Calculated properties

| Crystal | Symmetry | Case | Method | q_Bader(Te) for one atom 0.5 Å from the defect center [e] | q_Bader(Te) averaged over 3 atoms 3.0 Å from the defect center [e] | q_Bader(Te) for one atom 3.3 Å from the defect center [e] | q_Bader(Cd) averaged over 3 atoms 4.4 Å from the defect center [e] | q_Bader(Cd) averaged over 2 atoms 4.7 Å from the defect center [e] | q_Bader(Te) averaged over 3 atoms 5.0 Å from the defect center [e] |
|---|---|---|---|---|---|---|---|---|---|
| zinc-blende CdTe | F-43m | Te on Cd's site, charge 0 | r2SCAN | 0.12 | -0.46 | -0.55 | 0.60 | 0.59 | -0.59 |